Within HSE06, BaSrPt in I4mm (remark: without LO-TO splitting) is found to have a top zone-centre optical mode of 127 1/cm.